Ta(CH₃)₂Cl_ad on N-term. ε-TaN(101̄1) by rev-vdW-DF2 → net Bader charge of the adsorbate 0.18 e, ΔΦ upon adsorption (1 adsorbate per 1.12 nm²) 0.20 eV, highest harmonic wavenumber of the adsorbate 3033 cm^-1
bare TiN(100) substrate compared with an amorphous Si₃N₄ substrate exposing 4.3 NH₂ and 4.3 NH sites per nm², initial uptake of RuO4 after the inhibitor N,N-dimethylaniline (100 Pa; a layer with a one-molecule gap in each cell wherever it stays), precursor gas at 10 Pa by transition-state theory on rev-vdW-DF2//r2SCAN+rVV10 (no better than guessing on published processes) (remark: this method missed its lab check on sticking probabilities; first steps on ideal surfaces, not a film's selectivity; one patch of a glass that a learned potential made; the limits are for a further step that takes 1 s or no time; the slab has a lower form; this approach missed its lab check on selectivity) → log₁₀ of uptake rate on TiN(100) over Si₃N₄ (lower limit, 350 °C) 7.8, log10 of the TiN(100)/Si₃N₄ uptake rate ratio, upper limit, at 350 °C 10.1
hydroxylated m-ZrO₂(1̄11) with 4.5 bridging OH/nm², inhibitor layer of butanal (bound by butanal + H* → C4H9O*), 1.33 nm² supercell by r2SCAN+rVV10 (remark: this method missed its lab check on layers' densities and losses) → reaction energy per added molecule from 0 to 0.8 per nm² -1.51 eV, reaction energy per added molecule from 0.8 to 1.5 per nm² -1.50 eV, reaction energy per added molecule from 1.5 to 2.3 per nm² -1.51 eV, reaction energy per added molecule from 2.3 to 3 per nm² -1.36 eV, reaction energy per added molecule from 3 to 3.8 per nm² -0.66 eV
gas-phase reaction SiCl3(NCO) → SiCl3 + NCO by a collision-limit estimate on r2SCAN-D4//PBE0-D3(BJ) (remark: not checked against measurements) → upper limit of log10 k∞ (k∞ in s⁻¹) at 200 °C -33.5, upper limit of log10 k∞ (k∞ in s⁻¹) at 300 °C -24.4, upper limit of log10 k∞ (k∞ in s⁻¹) at 400 °C -18.1
Ca adatom on a free-standing 1H-NbS₂ monolayer with a V_S2 column vacancy (top and bottom S of the same column missing) by RPBE on rev-vdW-DF2 geometries (remark: the same calculation in r2SCAN+rVV10 missed its lab check; a lower state that displaces an atom of the sheet isn't counted) → E_sheet + E_free atom − E_sheet+atom at the most stable site 3.98 eV, most favorable site energy, adatom on the perfect sheet as reference 0.56 eV
a 4-atom In cluster on bare AlN(10-10), lowest form found, unreacted with the surface by PBEsol (remark: the same calculation in r2SCAN+rVV10 missed its lab check) → per-atom dissociation energy of the supported cluster into isolated adatoms 0.51 eV, adatom detachment energy (one atom, final state an isolated adatom) 0.90 eV, E_b = (E_slab + n E_atom − E_cluster/slab)/n 2.56 eV, splitting energy into 2-atom + 2-atom adsorbed clusters 1.13 eV
amorphous In-Ga-Zn oxide (In:Ga:Zn = 1:4:1), Ga atom (bonded to 4 O; 3.21 Å from the defect) at an O vacancy holding two H (charge 0; as two H on metals; the missing O was bonded to 1 In and 2 Ga; nearest metals Ga at 2.1 Å, Ga at 2.4 Å, In at 2.5 Å, Ga at 2.9 Å and Ga at 3.3 Å) by HSE06 on r2SCAN geometries (remark: such values missed their lab check; a learned potential made the glass) → ⁷¹Ga NMR quadrupolar coupling parameter C_Q 17.3 MHz
gas-phase reaction Zr(MeCp)2Me(OMe) → Zr(MeCp)2HMe + HCHO by ωB97M-V//PBE0-D3(BJ) (remark: not checked against measurements) → ΔrH(298 K) 234.0 kJ/mol, reaction Gibbs free energy at 298 K and 1 bar 187 kJ/mol, reaction Gibbs free energy at 500 K and 1 bar 153 kJ/mol, reaction Gibbs free energy at 700 K and 1 bar 120 kJ/mol
beta-Si₃N₄, V_Si defect, charge -1, spin 1/2, about C1 symmetry, nucleus: Si with 4 N at 1.69 to 1.75 Å, 1.69 Å from the atom with the most spin by DD-PBE0 on HSE06 geometries (remark: the isotropic part lacks core polarization) → ²⁹Si isotropic hyperfine coupling constant 27.6 MHz, ²⁹Si dipolar hyperfine coupling T (A∥ = a_iso + 2T) -1.59 MHz
surface obtained from clean α-Al₂O₃(0001) by exchanging 0.7 O/nm² for 2 F apiece, 1.37 nm² surface cell by r2SCAN+rVV10 (remark: from a provisional projection) → initial-state average ICOHP of the back bonds to O left unbroken, for surface Al that gains 1 added F neighbours -4.73 eV, ICOHP_avg,after of retained Al–O back bonds for surface Al coordinated by 1 added F -5.10 eV
4H-SiC (P63mc), interstitial C, net spin 2 μB at charge 0 and 1 μB at charge -1, in a metastable form at charge -1 by DD-r2SCAN (remark: the spin is unsure; such values missed their lab check) → vertical emission energy for recombination of a conduction band electron with the defect in charge state 0 0.14 eV, E_abs for electron photoemission to the conduction band from q = -1 (vertical) 0.84 eV, E_em for hole capture at q = -1 (vertical, if radiative) 2.67 eV, vertical photoionisation energy for hole release from charge state 0 3.36 eV
clean Ir(111) surface with adsorbed CH3CO2H, molecularly adsorbed at 0.98 per nm² by vdW-DF2 → d_min(O_ads-Ir_surf) 2.29 Å
cubic GaP, Zn_Ga defect, charge state -1, free-carrier scattering neglected by PBEsol (partly with r2SCAN force constants) + T-matrix and Boltzmann transport (remark: the same calculation in r2SCAN missed its lab check on dopants that give free carriers; the defect's scattering is probably a little low) → concentration of defects at which the phonon thermal conductivity at room temperature falls by 10% 9e+19 cm⁻³
the reaction CH2C(C)O* → CH2CO* + C* on Ru(10-15) by r2SCAN+rVV10//rev-vdW-DF2 (remark: the same calculation in rev-vdW-DF2 missed its lab check) → forward barrier E_a,fwd, referenced to the adsorbed reactant 1.52 eV
amorphous In-Zn oxide (In:Zn = 5:1), O atom (bonded to 3 In; 3.63 Å from the defect) at an O vacancy (charge +2; the missing O was bonded to 3 In and 1 Zn; nearest metals Zn at 2.5 Å, In at 2.6 Å, In at 2.7 Å, In at 2.7 Å and In at 3.0 Å) by r2SCAN (remark: such values missed their lab check; a learned potential made the glass) → ¹⁷O quadrupole coupling C_Q (eQV_zz/h) 5.44 MHz, EFG tensor asymmetry 0.57
gas-phase reaction Ti(nBu)Cl3 → TiCl3 + nBu by PBE0-D3(BJ) → d(Ti-C) to the leaving ligand in the reactant 2.020 Å, summed Wiberg-Mayer bond order to the departing ligand 0.94, k_rel (relaxed force constant) of the bond undergoing dissociation 207 N/m, Σq_Bader over the atoms of the leaving ligand, reactant state -0.29 e, D_e (frozen fragment geometries) 253 kJ/mol
gas-phase abstraction Ru(PhEt)(chd) + CH3 → Ru(cyclo[C(CHCH3)CHCHCHCHCH])(chd) + CH4, PhEt: ethylbenzene, chd: 1,3-cyclohexadiene by r2SCAN-D4//ωB97X-D3(BJ) (remark: the same calculation in ωB97M-V missed its lab check on transition metals' reaction enthalpies) → reaction enthalpy ΔH_r (298 K) -69.7 kJ/mol
isolated neutral Pt–Pb atom pair, zero of energy at infinitely separated atoms, lowest electronic state obtained by scalar-relativistic PBE0 (remark: not checked against measurements; lacks spin-orbit coupling, which matters here) → interatomic potential energy U(r) at r = 1.2 Å 160.0 eV, interatomic potential energy U(r) at r = 1.3 Å 103.7 eV, interatomic potential energy U(r) at r = 1.4 Å 67.06 eV, interatomic potential energy U(r) at r = 1.5 Å 42.39 eV, interatomic potential energy U(r) at r = 1.6 Å 25.55 eV, interatomic potential energy U(r) at r = 1.8 Å 7.290 eV
the Σ7 (321)[-111] symmetric tilt grain boundary in CsCl-type RhAl by r2SCAN (remark: not checked against measurements) → interfacial energy of the grain boundary 1.341 J/m2, area-normalised excess volume 0.37 Å
clean TiN(100) surface, Si atom (bonded to H and 3 N, and to N of the surface) of intact adsorbed SiH(NMe2)3, at a coverage of 0.86/nm² by r2SCAN ΔSCF on r2SCAN+rVV10 geometries (remark: not checked against measurements) → initial-state part of the Si 2p3/2 shift (relative to Si bonded to H and 3 N in gaseous SiH(NMe2)3, after adding the adsorbate-free surface's work function) 1.22 eV
C₂H₆(ads) → C₂H₅(ads) + H(ads) on the Mo(111) surface by r2SCAN+rVV10//rev-vdW-DF2 (remark: the same calculation in rev-vdW-DF2 missed its lab check) → forward barrier E_a,fwd, referenced to the adsorbed reactant 0.59 eV, E_TS − E(gas-phase reactant) 0.18 eV
the aqueous conversion of [TiO(C2H3O2)(OH)3(H2O)]²⁻ (distorted octahedral, singlet, ligand bound by 1 carboxyl O) to [Ti(C2H3O2)(OH)5]²⁻ (octahedral, singlet, ligand bound by 1 carboxyl O), balanced by liquid water; ligand, in any protonation state: acetate by LC-ωPBE-D3(BJ)/SMD//B3LYP-D4 with no outer waters (remark: not checked against measurements) → standard Gibbs energy change (ΔG°, 25 °C) 9.6 kJ/mol
single Rh adatom at an A-type step on Rh(111) with Co in every other edge site by RPBE (remark: the added element's arrangement is assumed) → energy change for attachment to the step from the lower terrace, relative to the terrace site -1.023 eV
the reaction IrH(PF3)2* → Ir(PF3)2* + H* on Si-terminated IrSi(011) (axes b < a < c) by harmonic transition-state theory on rev-vdW-DF2 (remark: this method missed its lab check on barriers) → log10 k_fwd (s⁻¹) at 200 °C 8.7, log10 k_fwd (s⁻¹) at 300 °C 9.5, log10 k_fwd (s⁻¹) at 400 °C 10.1, 300 °C reverse rate constant per site at unit coverages, log10(k/s⁻¹) 8.4